DFT results

Crystal & Symmetry & System & Method & Remark & Result \\
\hline
Pd & Fm-3m & C migration by the interstitial mechanism & r2SCAN & this method missed its lab check on diffusivities; run without spin, though r2SCAN would give the crystal moments & classical energy barrier to three-dimensional migration (no ZPE) 1.24 eV; E$_{m}$ (3D diffusion, with ZPE) 1.23 eV \\
amorphous SiO$_{2}$ with 4.1 OH/nm² & - & tricarbonyl(trimethylenemethane)ruthenium adsorbed on a full inhibitor layer of 2,2,6,6-tetramethyl-3,5-heptanedione (enol) (bound by Hthd + OH* → C11H19O2* + H2O; 1.4 per nm²), less one molecule per cell,, lateral cell area: 1.45 nm² & transition-state theory on optB88-vdW//r2SCAN+rVV10 & not checked against measurements; one patch of a glass that a learned potential made; the slab has a lower form; with estimated vibrations & molecular desorption activation energy from the local Arrhenius slope at 250 °C 0.92 eV; lg(k$_{des}$/s⁻¹), molecular desorption, T = 150 °C 6.6; lg(k$_{des}$/s⁻¹), molecular desorption, T = 250 °C 8.7; lg(k$_{des}$/s⁻¹), molecular desorption, T = 350 °C 10.1 \\